{"compound": "GeNiPdSi(110)", "space_group": "Pmm2, orthorhombic", "system": "9.3 Å slab", "method": "GGA-PBE", "electronic DOS in a window of about ±0.2 eV centered on the Fermi energy [states/eV per atom]": 0.271}
{"compound": "MoNbSe4", "space_group": "Cm, monoclinic", "system": "2D form, 3 ML", "method": "DFT-LDA", "electronic DOS in a window of about ±0.2 eV centered on the Fermi energy [states/eV per atom]": 0.613}
{"compound": "η-AuSn4(110)", "space_group": "Ccce, orthorhombic", "system": "11.5 Å slab", "method": "GGA-PBEsol", "remark": "doubtful", "electronic DOS in a window of about ±0.2 eV centered on the Fermi energy [states/eV per atom]": 0.458}
{"compound": "1T-ferrous chloride", "space_group": "P-3m1, trigonal", "system": "2D form, 4 ML", "method": "DFT-LDA", "electronic DOS in a window of about ±0.2 eV centered on the Fermi energy [states/eV per atom]": 0.938, "DOS spin polarization near E_F [%]": -100, "maximum local spin moment [μB]": 3.378}
{"compound": "CoNiPt(010)", "space_group": "Imm2, orthorhombic", "system": "7.3 Å slab", "method": "vdW-DF-cx", "electronic DOS in a window of about ±0.2 eV centered on the Fermi energy [states/eV per atom]": 1.442, "DOS spin polarization near E_F [%]": -72.62, "maximum local spin moment [μB]": 1.944}
{"compound": "Cu2Ge2Sr(100)", "space_group": "I4/mmm, tetragonal", "system": "6.3 Å slab", "method": "optB88-vdW", "remark": "doubtful", "electronic DOS in a window of about ±0.2 eV centered on the Fermi energy [states/eV per atom]": 0.519}
{"compound": "ζ-Fe2N-type ditungsten carbide(001)", "system": "7.8 Å slab", "method": "GGA-PBEsol", "electronic DOS in a window of about ±0.2 eV centered on the Fermi energy [states/eV per atom]": 0.617}
{"compound": "AsClGa2(010)", "space_group": "Pmn2_1, orthorhombic", "system": "8.4 Å slab", "method": "GGA-PBEsol", "remark": "doubtful: the cell's symmetry or starting geometry may have kept it from a lower structure", "electronic DOS in a window of about ±0.2 eV centered on the Fermi energy [states/eV per atom]": 0.136}
{"compound": "In", "space_group": "I4/mmm", "system": "(001) surface, 20.2 Å film", "method": "GGA-PBEsol", "remark": "doubtful", "electronic DOS in a window of about ±0.2 eV centered on the Fermi energy [states/eV per atom]": 0.411}
{"compound": "1T-platinum diselenide", "space_group": "P-3m1, trigonal", "method": "DFT-LDA", "electronic DOS in a window of about ±0.2 eV centered on the Fermi energy [states/eV per atom]": 0.250, "average electron speed at the Fermi level [10⁵ m/s]": 4.836}
{"compound": "HfN2Zr", "space_group": "P-6m2, hexagonal", "method": "GGA-PBE", "electronic DOS in a window of about ±0.2 eV centered on the Fermi energy [states/eV per atom]": 0.267}
{"compound": "CaSb2", "space_group": "P21/m", "system": "(010) surface, 4.3 Å film", "method": "r²SCAN", "electronic DOS in a window of about ±0.2 eV centered on the Fermi energy [states/eV per atom]": 0.958}
{"compound": "HfSi2Ti(100)", "space_group": "Pmn2_1, orthorhombic", "system": "5.5 Å slab", "method": "GGA-PBE", "electronic DOS in a window of about ±0.2 eV centered on the Fermi energy [states/eV per atom]": 0.524}
{"compound": "3C-silver(111)", "system": "11.7 Å slab", "method": "PBE+D3", "electronic DOS in a window of about ±0.2 eV centered on the Fermi energy [states/eV per atom]": 0.273}
{"compound": "RhRu2(001)", "space_group": "Cmcm, orthorhombic", "system": "10.7 Å slab", "method": "r²SCAN", "electronic DOS in a window of about ±0.2 eV centered on the Fermi energy [states/eV per atom]": 1.289}
{"compound": "InCu2Sb", "space_group": "P-6m2", "system": "(11-20) surface, 8.4 Å film", "method": "AM05", "electronic DOS in a window of about ±0.2 eV centered on the Fermi energy [states/eV per atom]": 0.499}
{"compound": "hexagonal close-packed yttrium(11-20)", "system": "7.2 Å slab", "method": "GGA-PBEsol", "electronic DOS in a window of about ±0.2 eV centered on the Fermi energy [states/eV per atom]": 1.809}
{"compound": "Al2CoNi(001)", "space_group": "P2_1, monoclinic", "system": "13.7 Å slab", "method": "vdW-DF2", "electronic DOS in a window of about ±0.2 eV centered on the Fermi energy [states/eV per atom]": 0.666}
{"compound": "alpha′-Ag3In(111)", "system": "9.6 Å slab", "method": "GGA-PBEsol", "remark": "doubtful", "electronic DOS in a window of about ±0.2 eV centered on the Fermi energy [states/eV per atom]": 0.404}
{"compound": "HfN2TiZr2(010)", "space_group": "Amm2, orthorhombic", "system": "11.4 Å slab", "method": "GGA-PBEsol", "electronic DOS in a window of about ±0.2 eV centered on the Fermi energy [states/eV per atom]": 0.813}
{"compound": "Co3Pt", "space_group": "Pm-3m", "method": "GGA-PBEsol", "electronic DOS in a window of about ±0.2 eV centered on the Fermi energy [states/eV per atom]": 1.214, "average electron speed at the Fermi level [10⁵ m/s]": 3.293, "DOS spin polarization near E_F [%]": -63.70, "maximum local spin moment [μB]": 1.728}
{"compound": "pyrite-type cobalt ditelluride(110)", "system": "8.9 Å slab", "method": "DFT-LDA", "electronic DOS in a window of about ±0.2 eV centered on the Fermi energy [states/eV per atom]": 0.729}
{"compound": "Ba4Sr(100)", "space_group": "I4/m, tetragonal", "system": "16.2 Å slab", "method": "r²SCAN", "electronic DOS in a window of about ±0.2 eV centered on the Fermi energy [states/eV per atom]": 1.193}
{"compound": "LiNa2Sn(10-10)", "space_group": "P6_3/mmc, hexagonal", "system": "13.0 Å slab", "method": "DFT-LDA", "electronic DOS in a window of about ±0.2 eV centered on the Fermi energy [states/eV per atom]": 0.549}